Task: estimate the DD-r2SCAN result for a Sn–F defect pair (Sn_Ga–F_i) in InGaZnO4 (P2/m) (with its cations ordered, in its lowest form at each charge) (remark: not checked against measurements).
Answer: defect relaxation volume in charge state +1 at E_F = E_VBM 18.5 Å3 and Ω_rel for q = +1 with E_F at the conduction-band minimum 22.2 Å3

Q: What does r2SCAN-D4//ωB97X-D3(BJ) give for the reactant complex of the gas-phase reaction HF + Si(OCH3)(OSiH3)3 → Si(OH)(OSiH3)3 + CH3F (singlet; second reactant: a molecular model of a methoxy group; surface modeled: silica) (remark: not checked against measurements)?
A: The enthalpy relative to the separated reactants at 298 K is -36.5 kJ/mol.

Q: What does PBEsol on rescaled r2SCAN geometries give for a free-standing (111) slab, 0.95 nm thick, of Ag (Fm-3m) (4 atomic layers) (remark: not checked against measurements)?
A: The excess energy with respect to bulk at 0 K is 0.222 eV/atom and the effective surface energy γ_eff at 0 K (excess energy per nominal area) is 1.00 J/m².

Task: estimate the r2SCAN+rVV10 result for the etch step (*N)2SiF2 + HF(g) → (*N)SiF3 + *NH (HF breaking the Si-N back bond; once the site has reacted with 1 HF; the site also has a dative bond to *NH2) on (0001) surface of β-Si3N4 terminated by OH (6.0 nm⁻²) and NH (6.0 nm⁻²) (1.50 nm² cell) (remark: one edge is a state of the slab's back; the surface is metastable, as it has a lower form).
Answer: highest occupied level of the slab relative to the vacuum level before reaction -6.40 eV and pre-reaction lowest unoccupied energy level of the slab with respect to vacuum -1.77 eV

Q: What does rev-vdW-DF2 give for Al(CH3)2* dissociation into Al(CH3)* and CH3* on Ru(10-15) (remark: this method puts whole depositions too far uphill)?
A: The surface reaction energy ΔE, each adsorbate in its own cell is -0.45 eV.

Task: estimate the r2SCAN+rVV10 result for tetragonal (P42/nmc) HfO2 with Si on 6.25% of the cation sites (clamped to the polar phase's (001) plane at -3% biaxial strain, in its own lowest orientation, one quasi-random Hf30Si2O64 cell) (remark: this method missed its lab check; the tetragonal cell is distorted, and is tetragonal only on average).
Answer: ΔE relative to the polar Pca2_1 film -41.5 meV per formula unit

Q: What does LAK + Boltzmann transport with a constant mean free path give for Sc2Ir (Fd-3m) (r2SCAN structure) (remark: not checked against measurements)?
A: The three-axis-averaged transverse orbital Δρ/ρ(0) at Bℓ = 100 T nm (ℓ the mean free path) is 3.4 %, the three-axis-averaged transverse orbital Δρ/ρ(0) at Bℓ = 1000 T nm (ℓ the mean free path) is 76 %, the ordinary (orbital) longitudinal magnetoresistance averaged over three axes at a field–mean-free-path product of 100 T nm is 1.8 % and the ordinary (orbital) longitudinal magnetoresistance averaged over three axes at a field–mean-free-path product of 1000 T nm is 22 %.

Q: What does HSE06-D3(BJ)//r2SCAN+rVV10 give for the reaction RuO4 → RuO4 (which only trades O with the surface, and is left with no bond to it) on model native oxide of W: a-WO3, 4.1 OH nm⁻² (1.46 nm² cell) (remark: r2SCAN+rVV10 missed its lab check on barriers; one patch of a glass that a learned potential made; the saddle covers only part of the step; the saddle may be that of another motion)?
A: The ΔE‡ (from the adsorbed state) is 1.26 eV and the E_TS relative to the separated reactants is 0.68 eV.